Formula  System  Theory  Remark  Log10 of the rate of crossing the barrier in s⁻¹ (from the gas at 1 Torr, per free site, 100 °C)  Log10 of the rate of crossing the barrier in s⁻¹ (from the gas at 1 Torr, per free site, 200 °C)  Log10 of the rate of crossing the barrier in s⁻¹ (from the gas at 1 Torr, per free site, 300 °C)  Log10 of the rate of crossing the barrier in s⁻¹ (from the gas at 1 Torr, per free site, 400 °C)  Log10 of the rate constant of crossing the barrier in s⁻¹ (from the adsorbed state, 100 °C)  Log10 of the rate constant of crossing the barrier in s⁻¹ (from the adsorbed state, 200 °C)
(101)-oriented alpha-cristobalite SiO2 with a silanol number of 4.9 OH/nm2 (all single silanols)  reaction O-SnI3* + H2O → O-SnI2(OH)* + HI (co-reactant's ligand exchange; following O-H* + SnI4 → O-SnI3* + HI; the grafted Sn is bonded to one O of the surface), lateral cell size 1.63 nm²  transition-state theory on HSE06-D3(BJ)//r²SCAN+rVV10 with a CCSD(T) cluster correction  r2SCAN+rVV10 missed its lab check on barriers; the products lie above the transition state; the saddle may be that of another motion  -6.8  -5.3  -4.3  -3.6  -3.8  -0.5